hybrid DFT (HSE06) predicts that GdAsTe [Pnma, No. 62] has a theoretical least direct gap of 0.54 eV and a theoretical band gap with spin-orbit coupling of 0.48 eV. AMSET (on r2SCAN's bands) predicts that NaAsS2 [P2_1/c, No. 14] has a mobility of electrons in the photodiode of 28.7 cm²/(V s) and a mobility of holes in the photodiode of 14.4 cm²/(V s). DFT (r2SCAN) gives Rb2Zn3O4 [C2/c] a lattice thermal conductivity in its best direction at 300 K by the Boltzmann equation in r2SCAN of 3.12 W/(m K). DFT (r2SCAN) gives InIr2O6 [P2_1/m, No. 11] a bulk modulus of 196 GPa.